DFT results

With r2SCAN on HSE06 geometries, we obtain for As on Ga's site next to Te on As's site in zinc-blende GaAs (space group F-43m) (charge 0, spin 1/2, about C3v symmetry, nucleus: Te with 3 Ga at 2.63 Å, part of the defect, 3.43 Å from the atom with the most spin) (remark: the isotropic part lacks core polarization; in a test radical the isotropic part was over 25% off the all-electron value) a Fermi contact hyperfine coupling of ¹²⁵Te of -85.5 MHz and an anisotropic ¹²⁵Te hyperfine constant b (A∥ = a + 2b) of -13.0 MHz. With DD-PBE0 on HSE06 geometries, we obtain for the Te_Si–O_i pair in c-Si (charge +1, spin 1/2, about Cs symmetry, nucleus: Te with 4 Si at 2.58 to 2.68 Å, part of the defect, 2.68 Å from the atom with the most spin) (remark: probably depends on the cell's size; the isotropic part lacks core polarization) a Fermi contact hyperfine coupling of ¹²⁵Te of -2886 MHz and an anisotropic ¹²⁵Te hyperfine constant b (A∥ = a + 2b) of 13.8 MHz. With DD-PBE0 on HSE06 geometries, we obtain for Te_O in alpha-quartz SiO2 (charge +1, spin 1/2, about C1 symmetry, nucleus: Te with 2 Si at 2.45 to 2.47 Å, part of the defect and with the most spin) (remark: the isotropic part lacks core polarization) a Fermi contact hyperfine coupling of ¹²⁵Te of 342 MHz and an anisotropic ¹²⁵Te hyperfine constant b (A∥ = a + 2b) of -1061 MHz.